DFT results

When bulk CrSi2 (C40, P6222) is measured, the band gap is 0.35 eV (thermal gap, resistivity and Hall effect). At the HSE06 hybrid DFT level, the (0001) surface of C40 CrSi2 in P6222 (12.6 Å film) shows a computed band gap of 0.43 eV. According to GGA-PBEsol, neutral antisite Cu on the Ni sublattice (site 1 of 4) in CrNi<sub>9</sub>Cu<sub>2</sub> in P4/mmm (calculated in a cell of 48 atoms) has a density of states within about 0.4 eV of the Fermi level of 1.351 states/eV per atom, a spin polarisation near the Fermi level of -16.96 %, a net spin moment of the cell of 15.89 μB and a largest spin moment on one atom of 1.168 μB. At the HSE06 hybrid DFT level, the (010) surface of Fe2Pd7 in Fmmm (11.3 Å film) shows a computed band gap of 0.00 eV. According to GGA-PBEsol, Ru<sub>3</sub>PtPd<sub>2</sub>Si<sub>3</sub> in Pm has a density of states within about 0.4 eV of the Fermi level of 0.702 states/eV per atom. According to HSE06 hybrid DFT, L12 Pt3Ag in Pm-3m (remark: doubtful: it includes the strain energy of another functional's geometry) has a formation energy of 0.00 eV per atom. According to GGA-PBEsol, Pt<sub>7</sub>Ag<sub>5</sub> in C2/m has a density of states within about 0.4 eV of the Fermi level of 0.639 states/eV per atom, a shear modulus (Hill average) of 67.83 GPa, a Young's modulus (Hill average) of 183.9 GPa, a Poisson's ratio (Hill average) of 0.355, a longitudinal speed of sound in a polycrystal of 4.214 km/s and a transverse speed of sound in a polycrystal of 1.997 km/s. At the WC level, a (100)-oriented Pb<sub>7</sub>S<sub>5</sub>Se<sub>2</sub> surface in P-1 (t<sub>film</sub> = 8.2 Å) shows a computed smallest direct gap of 1.181 eV. At the r²SCAN+D3(BJ)-ATM level, a (100)-oriented Ca<sub>2</sub>ZrO<sub>4</sub> surface in Pbam (t<sub>film</sub> = 11.4 Å) shows an electron affinity of 2.81 eV. At the DFT-LDA level, the (10-10) surface of Co3AuSn2 in P-3m1 (7.5 Å film) shows a work function of 4.60 eV. At the GGA-PBEsol level, a (10-10)-oriented EuHgPb surface in P6<sub>3</sub>mc (t<sub>film</sub> = 8.6 Å) shows a surface energy of 0.87 J/m². At the r2SCAN meta-GGA level, neutral antisite Al on the La sublattice in La<sub>2</sub>Cu<sub>4</sub>AlSn<sub>3</sub> in P-4m2 (calculated in a cell of 30 atoms) shows a density of states within about 0.4 eV of the Fermi level of 0.364 states/eV per atom. At the DFT-LDA level, the (110) surface of MnGa2O4 in C2/m (11.5 Å film) (remark: not the ground state) shows a computed band gap of 0.15 eV. At the LDA (VWN) level, a W dopant on a Nb site (next to 2 Au and 12 Nb) in Nb<sub>3</sub>Au<sub>2</sub> in I4/mmm (16.7% W-doped) shows a density of states within about 0.4 eV of the Fermi level of 0.606 states/eV per atom. At the GW (G0W0 from r²SCAN) level, BaHfF<sub>6</sub> (barium hexafluorohafnate) in Cmme shows a computed band gap of 11.09 eV. At the DFT-LDA level, a Pt dopant on a Cu site (next to 2 Ag and 10 Cu) in NiAg<sub>2</sub>Cu<sub>5</sub> in Pmmm (1 of 20 replaced) (remark: doubtful: it includes the strain energy of another functional's geometry) shows a substitution energy of -0.72 eV. At the GGA-PBEsol level, a (110)-cut slab of TiNb (~10 Å thick, outermost Nb replaced by Al) shows a density of states within about 0.2 eV of the Fermi level of 1.278 states/eV per atom. According to r²SCAN+SOC, a (001)-oriented epsilon1-copper germanide surface (t<sub>film</sub> = 13.5 Å) (remark: doubtful: it includes the strain energy of another functional's geometry) has a surface energy of 1.04 J/m². According to HSE06 hybrid DFT, Zn substituting for Ga in Pt4GaSn in P4/mmm (1 in 4) has a substitution energy of 1.07 eV. At the GGA-PBEsol level, a (10-11)-oriented BaGa<sub>2</sub>Ge<sub>2</sub> surface in P-3m1 (t<sub>film</sub> = 6.7 Å) (remark: doubtful) shows a work function of 3.49 eV. According to GGA-PBEsol, a (10-10)-oriented Mg<sub>3</sub>Y<sub>4</sub>Bi surface in R-3m (t<sub>film</sub> = 7.7 Å) has a density of states within about 0.2 eV of the Fermi level of 1.171 states/eV per atom. According to MACE-MPA-0 (machine-learned potential), SrLaCo in Cmcm (remark: doubtful: it relaxed to a cell whose proportions differ from the given one's by over 8%) has a formation energy of -0.01 eV per atom. At the r²SCAN+SOC level, NbRuCu in I4mm shows a density of states within about 0.4 eV of the Fermi level of 0.620 states/eV per atom. At the GGA-PBEsol level, a (001)-oriented ZrTiN surface in C2/m (t<sub>film</sub> = 14.8 Å) shows a computed band gap of 0.00 eV. At the OFR2 level, a Bi dopant on a Zr site in BaZrO<sub>3</sub> (barium zirconate) in Imma (1 of 8 replaced) (remark: doubtful: it includes the strain energy of another functional's geometry) shows a substitution energy of 8.27 eV. At the GGA-PBEsol level, a neutral Sn vacancy defect in SnZnGe<sub>2</sub>O<sub>6</sub> in R3 (40-atom supercell, elemental reference states) (remark: doubtful: a reported test of magnetic order or of stability may not show what is said of it) shows a formation energy of -1.95 eV. According to HSE06 hybrid DFT, a (010)-cut slab of V<sub>4</sub>Ni<sub>2</sub>P<sub>3</sub> (film thickness ca. 10 Å, Miller–Bravais indices {10-10} in the underlying hexagonal lattice) has a work function of 4.08 eV. At the r2SCAN meta-GGA level, a (110)-oriented CsAuC<sub>2</sub> surface in P4/mmm (t<sub>film</sub> = 10.0 Å) shows a surface energy of 0.14 J/m². At the GGA-PBEsol level, a (100)-oriented Cd<sub>3</sub>Hg<sub>2</sub>S<sub>3</sub>Se<sub>2</sub> surface in C2 (t<sub>film</sub> = 4.7 Å) shows an electron affinity of 3.87 eV. According to r²SCAN+D3(BJ)+SOC, the (010) surface of AgCuAu2Sn2 in Cmme (19.9 Å film) has a density of states within about 0.2 eV of the Fermi level of 0.379 states/eV per atom. According to r2SCAN meta-GGA, a (11-20)-oriented NiAuSnBi surface in P3m1 (t<sub>film</sub> = 4.2 Å) has a mean distance to the nearest neighbour of 2.565 Å, a distance between the film's outermost nuclei of 2.802 Å and a shortest distance between two atoms of 2.510 Å. According to PET-OMat-S (machine-learned potential), HfZr<sub>3</sub>CN<sub>3</sub> in P4mm has a bulk modulus of 234 GPa. According to r²SCAN+SOC, a (101)-oriented NbPd<sub>2</sub>Al<sub>3</sub> surface in P4/mmm (t<sub>film</sub> = 8.5 Å) has a density of states within about 0.2 eV of the Fermi level of 0.482 states/eV per atom.